First-principles data

## SrPb₃S₄ (strontium lead sulfide) [Cmmm]
r2SCAN+rVV10 results
electron effective mass along [100]: 0.15 m_0
electron effective mass me* along the c direction: 0.15 m_0
electron effective mass along [010]: 0.66 m_0

## MgGa₂O₄ (magnesium gallate) [Cm]
r²SCAN results
mn* at 22° to the bc-plane normal: 0.29 m_0
effective mass mn* for electrons 13° away from [101̄]: 0.30 m_0
electron effective mass along [010]: 0.31 m_0

## Na₃Rh₃TiS₈ (sodium rhodium titanium sulfide) [R3̄m]
r²SCAN results
me* (∥ ab): 0.45 m_0
electron effective mass me* along the c direction: 6.1 m_0

## CuMg₂Cl₆ (copper magnesium chloride) [C2/m]
r2SCAN+rVV10 results
electron effective mass along [010]: 2.3 m_0
electron effective mass along [100]: 2.5 m_0

## Na₂SrMnBr₈ (sodium strontium manganese bromide) [P2/m]
r2SCAN+U+rVV10 results
effective mass mn* for electrons 13° away from [101]: 2.0 m_0
effective mass mn* for electrons 5° away from [101̄]: 10 m_0
electron effective mass along [010]: 35 m_0

## Sc₂VTe₄ (scandium vanadium telluride) [Cm]
r2SCAN+rVV10 results
electron effective mass along [010]: 0.30 m_0
effective mass of electrons at an angle of 6° to the normal of the ab plane: 6.2 m_0
me* at 6° from a: 7.9 m_0

## Li₆Ho(BO₃)₃ [P2₁/c]
r²SCAN results
effective mass mn* for electrons 8° away from [101̄]: 0.52 m_0
effective mass mn* for electrons 3° away from [101]: 0.75 m_0
electron effective mass along [010]: 0.91 m_0

## LaMgCrSnO6 [Pc]
r2SCAN+U results
electron effective mass along [010]: 1.2 m_0
effective mass of electrons at an angle of 8° to the crystallographic c axis: 1.6 m_0
mn* at 8° to the bc-plane normal: 1.7 m_0

## RbSbH2Br8 [P-1]
r2SCAN+rVV10 results
conduction-band effective mass along the [11̄0] axis: 1.4 m_0
effective mass mn* for electrons 10° away from [110]: 4.9 m_0
effective mass of electrons at an angle of 7° to the crystallographic c axis: 28 m_0

## TlNbV₂O₈ (thallium niobium vanadium oxide) [Pnma]
r²SCAN results
electron effective mass along [010]: 1.2 m_0
electron effective mass me* along the c direction: 3.1 m_0
electron effective mass along [100]: 17 m_0

## Ba2YCoO5 [P21/c]
r2SCAN+U results
electron effective mass along [010]: 8.5 m_0

## Ag₂HgGeTe₃Se [Cm]
r2SCAN+rVV10 results
electron effective mass along [010]: 0.094 m_0
mn* at 15° to the bc-plane normal: 0.14 m_0
effective mass of electrons at an angle of 15° to the crystallographic c axis: 0.17 m_0